DFT (r2SCAN) gives Gd2Fe3Ni7 (space group Cmmm, orthorhombic) a volume of 14.0 Å³ per atom.
DFT (PBEsol) gives CaMg5Ta2O2N6 (space group Pc) a volume of 10.5 Å³ per atom.
DFT (r2SCAN) predicts that Sr2Ir (space group Fm-3m, cubic) has a volume of 31.3 Å³ per atom.
DFT (r2SCAN) predicts that SrThOs2Ir2B4 (space group F222) has a volume of 15.2 Å³ per atom.